an adatom of vanadium on free-standing monolayer 2H-WS2 was studied in r²SCAN+rVV10 (remark: not checked against measurements), where its binding energy of the free neutral atom to the sheet (positive if bound) equals 1.95 eV. Within transition-state theory on RPBE with rev-vdW-DF2's prefactor, a single Au adatom on clean RuO2(110) (remark: the same calculation in r2SCAN+rVV10 missed its lab check on barriers; the search for paths was incomplete; the slab's magnetism may be an artefact) is found to have an adatom hop rate per path along the easy diffusion direction at 25 °C of 3.6e+06 s⁻¹, an adatom hop rate per path along the easy diffusion direction at 100 °C of 4.9e+07 s⁻¹, an adatom hop rate per path along the easy diffusion direction at 250 °C of 9.7e+08 s⁻¹ and an adatom hop rate per path along the easy diffusion direction at 400 °C of 5e+09 s⁻¹. Within rev-vdW-DF2, AlH(CH3) on Al-terminated γ-TiAl(110) with 7.3 I nm⁻² preadsorbed (lateral cell area: 1.37 nm²) (remark: the surface itself rearranges; an adsorbed state may be short-lived; the layer has a lower arrangement that the search missed; the search may have missed a lower arrangement of the layer; may include a further rebuilding of the surface) is found to have a net adsorbate charge (Bader partitioning of the electron density) of 0.66 e, a Δφ on adsorption of -0.34 eV and a highest adsorbate normal-mode frequency (harmonic approximation) of 3026 cm^-1. Within ωB97M-V/SMD//B3LYP-D4 with no outer waters, aqueous [TaO(C3H2O4)(OH)3]²⁻ (distorted octahedral, singlet, ligand bound by 2 carboxyl O; ligand, in any protonation state: malonate) is found to have a highest occupied molecular orbital (HOMO) energy of -9.802 eV, a LUMO level (possibly a diffuse orbital) of 0.892 eV, a Gibbs energy of solvation in a continuum solvent of -798.2 kJ/mol and a μ (center-of-mass origin) of 4.90 D. Within r²SCAN+rVV10, the band of the bend of NH bonded to three Al (the highest in wavenumber of 4 such; one mode per cell) at the reacting site before the step N-H* + N-Hf(NH2)3* → (N)2Hf(NH2)2* + NH3 (earlier: HfCl4 binds at N-H and loses Cl as HCl, then NH3 replaces the grafted group's Cl with NH2, releasing HCl (three times)) on AlN(10-10), with one NH2 on each top Al and one H on each top N (0.9 nm² cell) is found to have a harmonic vibrational frequency of 1064 cm^-1 and an ω_harm (D in place of H) of 810 cm^-1. Within HSE, a Si dangling bond (backed by two Si and one O) with added Br near the interface of SiO2 on Si0.75Ge0.25(001) strained to Si (0.8 Å into the Si0.75Ge0.25 from interface 2) (remark: one site in one model; the site was built around H, so may be tight; a lower structure may be missing; not checked against measurements) is found to have a passivation energy ΔE_pass w.r.t. molecular Br2 at EF − E_VBM = Eg/2 in Si0.75Ge0.25 (< 0 if exothermic) of -0.33 eV and a ΔE_pass for HBr → 1/2 H2 passivation (exothermic < 0), EF at midgap of Si0.75Ge0.25 of 0.21 eV. Within RPBE//r²SCAN+rVV10, the removal of one surface atom as RuF4(g) on initially bare Ru(10-10), after adsorbing 6.5 F per nm² (0.92 nm² cell) (remark: not checked against measurements; an upper bound; its electronic state is in doubt; r2SCAN+rVV10's magnetism here may be an artefact) is found to have a lowest removal energy found among the sites, with any ligands supplied by the surface of 5.07 eV. CaO (Fm-3m) (tensile axis ∥ [111], all other σij = 0) was studied in r²SCAN (remark: past the first instability in r2SCAN; on a coarse k-mesh that may miss the band edges), where its band gap at the r2SCAN maximum stress equals 0.57 eV.